Simulation summary

* Hg3S2Se(100) slab in No. 119, slab thickness = 6.3 Å: PBEsol ionization potential (IP) 5.4 eV
* Nb2AlC MAX phase in P63/mmc, neutral Nb vacancy, 32-atom cell, from the pure elements: PBE formation energy E_f 4.0 eV
* LaPd2Sb2(100) slab in No. 129, slab thickness = 9.3 Å: PBE (remark: doubtful) DOS near E_F (about ±0.2 eV) 0.480 states/eV per atom
* LiAgTa2Te6 in C2/m: PBEsol (remark: without LO-TO splitting) maximum zone-center phonon frequency (no LO-TO splitting) 446 cm⁻¹